First-principles data

AgCu2TaTe2Se2 in Cmm2; r2SCAN meta-GGA; formation energy -0.44 eV atom⁻¹
ScNiBa₂SbO₃ in P4/nmm; r2SCAN+rVV10; formation energy -2.54 eV atom⁻¹
Li2HfTeO6 in R-3; r2SCAN meta-GGA; formation energy -2.32 eV atom⁻¹
Cu₂Sr₈Li₃Si₄I₂Cl₃ in R3̄m; r2SCAN+rVV10; formation energy -1.15 eV atom⁻¹
WScCsO₃F₄ in P1; r2SCAN+rVV10; formation energy -3.26 eV atom⁻¹
Bi2O2(SO4) in C2/c; r2SCAN+rVV10; formation energy -1.55 eV atom⁻¹
ScRhTe in P63mc; r2SCAN meta-GGA; formation energy -0.91 eV atom⁻¹
Fe₂SbTe₃ in P2₁; r2SCAN meta-GGA; formation energy -0.01 eV atom⁻¹
Cs3InO3 in P-1; HSE06 hybrid DFT; formation energy -1.32 eV atom⁻¹
KSr2Y2ZrSb2S2Cl in P4/nmm; r2SCAN meta-GGA; formation energy -1.77 eV atom⁻¹
AlSrBaSbO₆ in F4̄3m; r2SCAN meta-GGA; formation energy -2.73 eV atom⁻¹
IrTi₁₁O₂₄ in C2; r2SCAN+U; formation energy -3.07 eV atom⁻¹
Ba3Co4Al17 in Cmmm; r2SCAN meta-GGA; formation energy -0.38 eV atom⁻¹
Mo₁₄V₁₄PoO₇₆ in R3; r2SCAN+rVV10; formation energy -2.15 eV atom⁻¹
RuNi₂V₅ in Pmm2; r2SCAN meta-GGA; formation energy -0.18 eV atom⁻¹
NiPt2SnSb2 in P63/mmc; r2SCAN meta-GGA; formation energy -0.44 eV atom⁻¹
Er₂SrTe₄ in P2/m; r2SCAN+rVV10; formation energy -1.74 eV atom⁻¹
Mg7PtMo16O56 in P1; HSE06 hybrid DFT; formation energy -2.08 eV atom⁻¹
BiAlAgY₄Ca in Fmmm; DFT (PBEsol); formation energy -0.47 eV atom⁻¹
Tl12Si5O16 in I23; r2SCAN meta-GGA; formation energy -1.71 eV atom⁻¹
Al₃Au₃Co₂ in P4/mmm; r2SCAN meta-GGA; formation energy -0.37 eV atom⁻¹
Pt₄Fe in I4/m; r2SCAN meta-GGA; formation energy -0.19 eV atom⁻¹
GdHf₁₆PN₃₆C₉ in P3; r2SCAN meta-GGA; formation energy -1.24 eV atom⁻¹
Zr₃O₂ in P3̄m1; r2SCAN meta-GGA; formation energy -2.09 eV atom⁻¹